Computed values

Q: What does hybrid DFT (HSE06) give for C on Si's site next to interstitial Co in diamond cubic Si in Fd-3m (charge 0, spin 1/2, about C2v symmetry, nucleus: Si with 1 C at 1.99 Å, 1 Co at 2.37 Å and 3 Si at 2.44 to 2.46 Å, 2.37 Å from the atom with the most spin, mean of 2 alike) (remark: the isotropic part lacks core polarization)?
A: The isotropic ²⁹Si hyperfine coupling a is 3.31 MHz and the axial ²⁹Si hyperfine coupling b (A∥ = a + 2b) is -4.73 MHz.